When a free-standing (100) film of 6 cation layers cut from polar orthorhombic (Pca21) Hf0.5Zr0.5O2 (polar axis c, Hf and Zr in alternate planes, 1×2 cell, bare, doped with 2 Gd for Hf and 1 O vacancy per 51 Å² cell, dopants in the second cation layer at the face with the lower vacuum level before doping) is calculated with r2SCAN+rVV10 (remark: this method missed its lab check; the doped film is only metastable; the doped film is only metastable with the dopants in the middle), the segregation energy from the film's middle (negative if favorable) is -0.078 eV per Gd.
We ran r2SCAN on r2SCAN+rVV10 geometries on a free-standing (100) slab of polar orthorhombic (Pca21) HfO2 with 6 cation layers (polar axis [001], bare (1×2) slab, 2 Gd on Hf sites and 1 oxygen vacancy per 51 Å², dopants in the topmost cation layer) (remark: the same calculation in r2SCAN+rVV10 missed its lab check; the doped film is only metastable; the doped film is only metastable with the dopants in the middle) and found that its segregation energy from the film's middle (negative if favorable) is -0.709 eV per Gd.
When a free-standing (-111) film of 6 cation layers cut from monoclinic (P21/c) ZrO2 (bare, doped with 2 Gd for Zr and 1 O vacancy per 44 Å² cell, dopants in the outermost cation layer) is calculated with PBEsol on r2SCAN+rVV10 geometries (remark: the same calculation in r2SCAN+rVV10 missed its lab check), the segregation energy from the film's middle (negative if favorable) is -0.992 eV per Gd.